(10-10) CSi surface in P6$_3$/mmc, 9.9 Å film; LDA; work function φ: 6.12 eV [expt.: CSi (4H, P63mc): work function = 4.5 eV]